DFT results

## reaction MoCp2Cl2* → Mo(cyclo[CCHCHCHCH])CpCl2* + H* on Mo(110) precovered with 14.3 Al per nm², in-plane cell area 1.75 nm²
optB88-vdW//rev-vdW-DF2 results
remark: the same calculation in rev-vdW-DF2 missed its lab check on clean surfaces' barriers; it binds differently on the clean surface
transition-state energy relative to that on the clean surface, both referenced to the gas phase: 1.26 eV

## reaction Ru(CH3)Cp(CO)2* → Ru(cyclo[CCHCHCHCH])(CH3)(CO)2* + H* on Ru(0001) precovered with 10.1 O per nm², in-plane cell area 1.59 nm²
rev-vdW-DF2 results
remark: this method missed its lab check on clean surfaces' barriers; it binds differently on the clean surface
transition-state energy relative to that on the clean surface, both referenced to the gas phase: 2.71 eV

## the reaction SiH3Cl* → SiH2Cl* + H* on Si-terminated CoSi2(111) precovered with 3.6 CO per nm², 1.12 nm² cell
RPBE//rev-vdW-DF2 results
remark: DFT didn't follow the whole path; the clean surface's value is doubtful; it binds differently on the clean surface
transition-state energy relative to that on the clean surface, both referenced to the gas phase: 0.52 eV

## decomposition of SiH₃Cl* to SiH₃* + Cl* over silicon-terminated tetragonal WSi₂(112) with preadsorbed bromine (6.4 atoms/nm²), in-plane cell area 1.24 nm²
rev-vdW-DF2 results
remark: this method missed its lab check on clean surfaces' barriers; the layer has a lower arrangement that the search missed; the surface itself rearranges; the layer rearranges into a higher form than its reference, and a lower one may exist; it binds differently on the clean surface
transition-state energy relative to that on the clean surface, both referenced to the gas phase: 1.44 eV

## the reaction CH3CH(CH3)OH* → CH3C(CH3)OH* + H* on Rh(111) precovered with 2.5 Me-amd per nm², 1.57 nm² cell, Me-amd: N,N'-dimethylacetamidinate
optB88-vdW//rev-vdW-DF2 results
remark: the same calculation in rev-vdW-DF2 missed its lab check on clean surfaces' barriers; it binds differently on the clean surface; the clean surface's cell may differ in width
transition-state energy relative to that on the clean surface, both referenced to the gas phase: 0.19 eV

## reaction IrCl(CO)3* → Ir(CO)3* + Cl* on Si-terminated IrSi(011) (axes b < a < c) precovered with 3.8 N(CH3)2 per nm², in-plane cell area 1.57 nm²
rev-vdW-DF2 results
remark: this method missed its lab check on clean surfaces' barriers; it binds differently on the clean surface
transition-state energy relative to that on the clean surface, both referenced to the gas phase: 0.41 eV

## Si₂H₆* → 2 SiH₃* on Si-terminated NbSi₂(101̄2) with 3.9 N(CH₃)₂/nm² preadsorbed, in-plane cell area 1.53 nm²
r²SCAN+rVV10//rev-vdW-DF2 results
remark: the same calculation in rev-vdW-DF2 missed its lab check on clean surfaces' barriers; the layer rearranges into a higher form than its reference, and a lower one may exist; an earlier saddle may be higher; the clean surface's value is doubtful; the top lies below the separated reactants or products
transition-state energy relative to that on the clean surface, both referenced to the gas phase: 0.36 eV

## elementary step OH* → H* + O* on the (110) surface of RhAl terminated by both Al and Rh, pre-covered with 8.9 O per nm², in-plane cell area 1.01 nm²
r²SCAN+rVV10//rev-vdW-DF2 results
remark: the same calculation in rev-vdW-DF2 missed its lab check on clean surfaces' barriers; the barrier may be too high, as the path starts above the reactants' lowest state; the surface itself rearranges; the layer rearranges into a higher form than its reference, and a lower one may exist; may include a further rebuilding of the surface
transition-state energy relative to that on the clean surface, both referenced to the gas phase: 0.46 eV

## decomposition of SiH₃CH₃* to CH₃* + SiH₃* on C54-structured TiSi₂(111) with Si termination and a precoverage of 3.7 N(CH₃)₂/nm², in-plane cell area 1.36 nm²
optB88-vdW//rev-vdW-DF2 results
remark: the same calculation in rev-vdW-DF2 missed its lab check on clean surfaces' barriers; the layer rearranges into a higher form than its reference, and a lower one may exist; it binds differently on the clean surface
transition-state energy relative to that on the clean surface, both referenced to the gas phase: 1.16 eV

## reaction SiH3N(CH3)2* → SiH2N(CH3)2* + H* on Si-terminated PtSi(011) (axes b < a < c) precovered with 3.8 N(CH3)2 per nm², in-plane cell area 1.58 nm²
optB88-vdW//rev-vdW-DF2 results
remark: the same calculation in rev-vdW-DF2 missed its lab check on clean surfaces' barriers; it binds differently on the clean surface
transition-state energy relative to that on the clean surface, both referenced to the gas phase: 0.88 eV

## the reaction Al(CH3)3* → Al(CH3)2* + CH3* on Al-terminated Al3Ta(110) precovered with 8.6 CH3O per nm², 1.4 nm² cell
optB88-vdW//rev-vdW-DF2 results
remark: the same calculation in rev-vdW-DF2 missed its lab check on clean surfaces' barriers; the layer has a lower arrangement that the search missed; the saddle has no imaginary mode on a rigid slab; the surface itself rearranges; the layer rearranges into a higher form than its reference, and a lower one may exist; the clean surface was searched harder than the layer; getting through the layer probably has a higher barrier; it binds differently on the clean surface; the clean surface's value is doubtful
transition-state energy relative to that on the clean surface, both referenced to the gas phase: 2.14 eV

## formation of Ni(CH₂CHCH₂)(CH₂CHCH)* and H* from Ni(CH₂CHCH₂)₂* on the Al/Ni-terminated NiAl(110) slab with CH₃ preadsorbed at a surface density of 6.4 nm⁻², in-plane cell area 0.94 nm²
rev-vdW-DF2 results
remark: this method missed its lab check on clean surfaces' barriers; the barrier may be far too high, as the path may not begin at the reactant's lowest pose; it binds differently on the clean surface
transition-state energy relative to that on the clean surface, both referenced to the gas phase: 0.94 eV